Compound; Symmetry; System; Method; Result
CuAuS2F2; P2/m; 1 + 1 superlattice; rVV10; mean atomic volume 17.7 Å^3/atom
CsScCdS3; Cmcm; -; WC; "strong optical absorption onset E_onset at 10 μm⁻¹ 2.606 eV; R(589 nm) 24.62 %; 589 nm refractive index 2.967; k (589 nm) 0.094; 193 nm refractive index 1.915; k (193 nm) 1.401"